Calculated properties

gas-phase silylation Pt(MeCp)(CH3)3 + Si2Cl6 → Pt(SiCl3)(MeCp)(CH3)2 + SiCl3CH3 by transition-state theory with Eckart tunneling on ωB97M-V//ωB97X-D3(BJ) (remark: not checked against measurements; part of the path wasn't followed, so the barrier may be higher; a far lower saddle may exist) → log10 P_rxn (per collision, T = 100 °C, high-pressure limit) -34.4, log10 P_rxn (per collision, T = 200 °C, high-pressure limit) -28.7, log10 P_rxn (per collision, T = 300 °C, high-pressure limit) -24.9, log10 P_rxn (per collision, T = 400 °C, high-pressure limit) -22.2
Si on Ga's site near the interface of Si3N4 on the polar faces of GaN, 1.5 Å into the GaN from interface 2, the N face, (000-1), of GaN against Si3N4, at a site bonded to 4 N by HSE06 (remark: one site in one model) → net spin polarization N↑ − N↓ in charge state +1 0.00 Bohr magnetons, shortest bond distance from the Si atom, to a neighbouring N, charge state +1 1.688 Å, Q(Si) from IAO analysis, charge state +1 1.44 e
Pd2Si (palladium silicide) (space group No. 189), Fe2P-type phase, under pure shear stress on (11-20) along [0001] by r2SCAN → true shear stress τ at γ = 14% 11.5 GPa, true shear stress τ at γ = 15.1% 11.8 GPa, true shear stress τ at γ = 15.8% 11.8 GPa, true shear stress τ at γ = 16.2% 11.5 GPa, true shear stress τ at γ = 16.6% 10.7 GPa, true shear stress τ at γ = 17.5% 10.0 GPa
Ti2N (dititanium nitride) (space group No. 136), Re diffusing by the vacancy mechanism, replacing titanium, with a titanium-site vacancy as its partner by optB86b-vdW on r2SCAN geometries (remark: not checked against measurements) → solute–vacancy binding energy (positive = attractive) 0.35 eV
freestanding (001)-oriented monoclinic ZrO2 (P21/c) thin film with a thickness of 6 cation layers, 2×1 lateral cell (54 Å²), no adsorbates, 1 substitutional Ge at Zr sites, dopants in cation layer 1 from the surface by r2SCAN+rVV10 (remark: not checked against measurements) → dopant solution energy (source: rutile GeO2, sink: monoclinic ZrO2) -0.471 eV per Ge, doping-induced change in the vacuum level difference (dopant-side surface minus opposite surface) -0.23 eV
SiH3 adsorbed on Ru/Si-terminated CsCl-type RuSi(110) precovered with 8.2 CH3 per nm², 0.97 nm² cell by rev-vdW-DF2 (remark: the surface itself rearranges; the layer rearranges into a higher form than its reference, and a lower one may exist) → nearest surface Ru distance from adsorbate Si 2.39 Å, nearest-neighbour distance from adsorbate Si to surface Si 2.90 Å, nearest surface Ru distance from adsorbate H 1.70 Å, longest Si–H bond in the adsorbed species 1.71 Å
gas-phase ligand exchange Cu(P(CH3)3)(acac) + SiH2Cl2 → Cu(P(CH3)3)Cl + SiH2ClOC(CH3)(CHC(CH3)(O)), acac: acetylacetonate by r2SCAN-D4//ωB97X-D3(BJ) (remark: not checked against measurements) → enthalpy barrier at 298 K with respect to the free reactants on the singlet potential energy surface 13.8 kJ/mol
Co solute at the Σ9(114)[1-10] STGB in fcc Ir, 1.25 nm² per solute atom by r2SCAN (remark: only its sign was checked against measurements; the parted cell's thin grains changed as it relaxed) → Rice-Wang change in work of separation per solute atom, solute at its most stable site on either fracture surface (negative if embrittling) -0.36 eV, change in work of separation per unit area (solute at its most stable site on either fracture surface) -0.05 J m-2